Calculated properties

reaction Mo((CH3)3CN)2(N(CH3)2)2* + O* → Mo((CH3)3CN)2(CH3NCH2)(N(CH3)2)* + OH* on Mo(110) precovered with 4.6 O per nm², 1.75 nm² of surface per periodic cell | RPBE//rev-vdW-DF2 (remark: the clean surface's cell may differ in width) | energy of the transition state less that on the clean surface, both relative to the gas 1.20 eV
the reaction Ru(CO)4* → Ru(CO)3* + CO* on Ru(0001) precovered with 7.9 O per nm², 1.02 nm² cell | rev-vdW-DF2 (remark: this method missed its lab check on clean surfaces' barriers; the clean surface's value is doubtful) | energy of the transition state less that on the clean surface, both relative to the gas 1.38 eV